Computed values

C1 N4 Ta5 (R-3m), under 6 GPa pressure
functional: r²SCAN
electronic DOS in a window of about ±0.2 eV centered on the Fermi energy: 0.338 states/eV per atom

Pd1 S2 Ti1 (P-6m2)
functional: PBEsol
C13: 71.42 GPa
C33: 427.4 GPa
C44: 15.73 GPa
polycrystalline Poisson's ratio ν (Hill average): 0.343
aggregate compressional wave velocity VP: 5.340 km s⁻¹
transverse elastic wave velocity in the polycrystal: 2.609 km s⁻¹